Calculations on a Ga atom (bonded to 5 O; to 4 O without the defect; 2.44 Å from the defect) at an O vacancy holding two H (charge +2; as one H on metal and a hydroxyl; the missing O was bonded to 2 In and 2 Zn; nearest metals Zn at 1.7 Å, Zn at 1.9 Å, In at 2.9 Å, In at 3.4 Å and Ga at 3.5 Å) in InGaZnO₄ (amorphous, quench rate = 270 K/ps) with LAK on r²SCAN geometries (remark: such values missed their lab check; a learned potential made the glass; includes a lasting rearrangement of the glass) yield a quadrupole coupling C_Q of ⁷¹Ga of 14.1 MHz.
With ωB97M-V/SMD//B3LYP-D4 with 12 explicit outer waters, we obtain for the aqueous equilibrium [Mo(OH)3(H2O)3]⁺ ⇌ [Mo(OH)4(H2O)2] + H⁺ (remark: this method missed its lab check; the method's mean absolute error on like measurements is 1.6 log units) a pKa at 25 °C of 5.6 and a standard Gibbs energy of reaction at 25 °C of 31.9 kJ/mol.
With optB88-vdW//r²SCAN+rVV10, we obtain for the reaction [C5H7O2]* + Hf(NMe2)4 → NMe2* + [C5H7O2]Hf(NMe2)3* (Hf(NMe2)4 = tetrakis(dimethylamido)hafnium) at a full inhibitor layer of acetylacetone (enol) (bound by Hacac + OH* → C5H7O2* + H2O; 3.1 per nm²) on amorphous Ta2O5 with 4.7 OH per nm² (1.27 nm² cell) (remark: not checked against measurements; an unconfirmed saddle; one patch of a glass that a learned potential made; the slab has a lower form) a transition-state energy (relative to the separated reactants) of 0.62 eV and an activation barrier (from the adsorbed state) of 1.75 eV.
Calculations on the reaction [C11H19O2]* + Ru(tmm)(CO)3 → [C11H19O2]Ru(tmm)(CO)2* + CO (Ru(tmm)(CO)3 = tricarbonyl(trimethylenemethane)ruthenium) at a full inhibitor layer of 2,2,6,6-tetramethyl-3,5-heptanedione (enol) (bound by Hthd + OH* → C11H19O2* + H2O; 1.4 per nm²) on amorphous SiO2 with 4.1 OH per nm² (1.45 nm² cell, gas at 10 Pa) with transition-state theory on HSE06-D3(BJ)//r²SCAN+rVV10 (remark: not checked against measurements; an unconfirmed saddle; one patch of a glass that a learned potential made; the reference layer relaxed to a lower form; the slab has a lower form; with estimated vibrations) yield a log10 of the rate constant of the reaction from the adsorbed state in s⁻¹ (250 °C) of -12.1.
With rev-vdW-DF2, we obtain for SiClI/CoSi(100) with mixed Co/Si termination a shortest bond from adsorbate Cl to surface Co of 2.43 Å, a shortest bond from adsorbate Si to surface Co of 2.28 Å, a shortest bond from adsorbate Si to surface Si of 2.54 Å, a shortest bond from adsorbate I to surface Co of 2.62 Å, a shortest bond from adsorbate I to surface Si of 2.92 Å and a Cl-Si bond length within the adsorbate of 2.29 Å.
With r²SCAN-D4/SMD//B3LYP-D4, we obtain for the aqueous cleavage of the Ti-N bond of Ti(OOH)(OH)2-NHTi(OH)3 (a cluster model of titanium nitride in peroxide) by HF2⁻ (3 further explicit waters, etchant at 1 mol/L, a path on which the metal first binds the new group) (remark: this method missed its lab check; the metal has fewer neighbors than in many solids, so may react far more easily than its film; the metal may hold too few waters; ωB97M-V's barriers on metals are below measured ones; forms with a further bridge, which can be much lower, were left out) a Gibbs energy barrier at 25 °C (largest rise from the reactants or any minimum reached first) of 23.2 kJ/mol and a log10 of the Eyring rate per bond in s⁻¹ (25 °C, 1 mol/L of etchant) of 8.7.
With PBE0-D3(BJ)//ωB97X-D3(BJ), we obtain for the gas-phase dissociative electron attachment e⁻ + SnMe(NH2)3 → Sn(NH2)3⁻ + CH3 (remark: not checked against measurements) a thermochemical threshold energy at 0 K of 0.80 eV.
Calculations on the etch step CCl4(g) → CCl3 (on 2 Re) + Cl (on 3 Re), where the CCl3 is held only through its Cl, with no bond from its C to the surface (CCl4 breaking its C-Cl bond) on clean Re(0001) (1.05 nm² slab cell) with r²SCAN+rVV10 (remark: not checked against measurements; a far lower form of the product probably exists) yield a reaction energy (from the separated reactants to the product) of -2.45 eV.